Simulation summary

crystal; case; functional; remark; result
unsupported (011) nanosheet comprising 16 cationic layers of orthorhombic Pca21-Hf₀.₅Zr₀.₅O₂; polarization along the c axis, alternating Hf/Zr layers, bare surfaces; r²SCAN+rVV10; "not checked against measurements; it may have no barrier to the lower form; only metastable"; "effective coordination number in cation layer 7 (counted from the polarization's positive face) 6.5; effective coordination number in cation layer 8 (counted from the polarization's positive face) 6.5; effective coordination number in cation layer 9 (counted from the polarization's positive face) 6.5; effective coordination number in cation layer 10 (counted from the polarization's positive face) 6.5; effective coordination number in cation layer 11 (counted from the polarization's positive face) 6.5; effective coordination number in cation layer 12 (counted from the polarization's positive face) 6.5"
a free-standing (0001) film of 7 cation layers cut from wurtzite (P63mc) ZnO; 2×2 cell, with 2 × (OH⁻ added on the positive face and H⁺ added on the negative face) per 36 Å² cell; r²SCAN+rVV10; not checked against measurements; effective coordination number in cation layer 7 (counted from the polarization's positive face) 3.8